Task: estimate the PBEsol result for Ti2WRh3 (No. 123).
Answer: energy of formation -0.5 eV/atom

Q: What does WC give for Si5C (No. 187) (under uniaxial strain of -1% in the [1-100] direction)?
A: The density of states within about 0.4 eV of the Fermi level is 0.131 states/eV per atom.

Q: What does PBEsol give for AgCdAlTe3 (No. 8)?
A: The energy of formation is -0.3 eV/atom.

Q: What does PBEsol give for baddeleyite-type ScOF?
A: The lowest optical phonon at the zone centre (negative if imaginary) is 85.63 cm⁻¹, the mean electronic relative permittivity is 3.786 and the long-wavelength refractive index (mean over directions) is 1.946.

Q: What does r2SCAN give for Cd4ZnS5 (R3m)?
A: The hole mass (harmonic mean over directions) is 0.389 m_e.

Task: estimate the PET-OMat-S (machine-learned potential) result for NbWSiP (No. 44).
Answer: volume 16 Å³/atom

Task: estimate the PET-OMAD-S (machine-learned potential) result for BaCaZnAg (No. 38).
Answer: volume 30 Å³/atom

Task: estimate the DD-PBE0 result for ordered Cs0.25K0.25Rb0.5LiTe (No. 107) (under biaxial strain of +1.5% in the (001) plane, other dimensions fixed).
Answer: calculated smallest direct gap 3.655 eV

Task: estimate the PET-OMAD-S (machine-learned potential) result for MgLa2HfO6 (R-3) (remark: without LO-TO splitting).
Answer: top optical phonon 658 cm-1

Q: What does r2SCAN give for Cs2PbCl3I (No. 107)?
A: The lowest optical phonon at the zone centre (negative if imaginary) is 10.83 cm⁻¹, the mean electronic relative permittivity is 3.129 and the long-wavelength refractive index (mean over directions) is 1.769.

Q: What does PET-OMat-S+D3(BJ) (machine-learned potential) give for Ca3SSe2 (P-3m1) (at 2 GPa)?
A: The volume is 24 Å³/atom.

Q: What does PBEsol give for Ba2ZnTe2F2 (No. 115)?
A: The hole mass (harmonic mean over directions) is 0.610 m_e, the shear modulus (Hill average) is 23.70 GPa, the Young's modulus (Hill average) is 60.50 GPa, the elastic constant C11 is 89.31 GPa and the elastic constant C12 is 24.12 GPa.

Q: What does LDA give for ordered BaAl2Si1.5Sn0.5 (No. 115)?
A: The density of states within about 0.2 eV of the Fermi level is 0.374 states/eV per atom.

Task: estimate the r2SCAN result for Na2MnSnCl6 (No. 146).
Answer: volume 25 Å³/atom

Q: What does PBEsol+DMFT give for Pt3Ni2Au (No. 123) (P = 10 GPa)?
A: The largest lasting moment of a d shell in the paramagnet is 0.325 μB, the largest instantaneous moment of a d shell is 1.055 μB and the mass enhancement of the quasiparticles is 1.483.

Task: estimate the BEEF-vdW result for AlBN2 (No. 31).
Answer: calculated smallest direct gap 4.729 eV